SiO2(101) surface (α-cristobalite) bearing 4.9 OH/nm² as single silanols, reaction O-GaEt2* + NH3 → O-GaEt(NH2)* + C2H6 (co-reactant's ligand exchange; following O-H* + GaEt3 → O-GaEt2* + C2H6; the grafted Ga is bonded to one O and one OH of the surface), 1.63 nm² cell | transition-state theory on ωB97M-V//r2SCAN+rVV10 (remark: r2SCAN+rVV10 missed its lab check on barriers) | log10 of the rate constant of crossing the barrier in s⁻¹ (from the adsorbed state, 400 °C): 2.5
otherwise clean Si(001)-2×1, reaction SiH2Cl* → SiH2* + Cl* (decomposition of an adsorbed fragment; the group's Cl moves to a surface Si atom that is two bonds from its site, and its Si atom bonds to a surface Si atom that is bonded to its site) at neighbouring atoms of two dimers in one row (Si-SiH2Cl and Si-Cl), 2.36 nm² cell | transition-state theory on r2SCAN+rVV10 (remark: this method missed its lab check on barriers; a spin crossing wasn't calculated; its electronic state is in doubt) | log10 of the rate constant of crossing the barrier in s⁻¹ (400 °C): 7.9 | log10 of the rate constant of crossing the barrier in s⁻¹ (600 °C): 8.8 | log10 of the rate constant of crossing the barrier in s⁻¹ (800 °C): 9.4 | log10 of the rate constant of crossing the barrier in s⁻¹ (1000 °C): 9.8
clean silicon (001) surface with a 2×1 reconstruction, reaction Si2H6(g) → Si2H5* + H* (dissociative adsorption; Si2H5 goes to the Ge atom and H to the Si atom) at neighbouring atoms of two dimers in one row (bare Si and bare Ge), 2.36 nm² cell | transition-state theory on r2SCAN+rVV10 (remark: this method missed its lab check on barriers; a state with two lone dangling bonds may have a lower, spin-polarized form) | log10 of the rate constant of crossing the barrier in s⁻¹ (from the adsorbed state, 800 °C): 10.5 | log10 of the rate constant of crossing the barrier in s⁻¹ (from the adsorbed state, 1000 °C): 10.8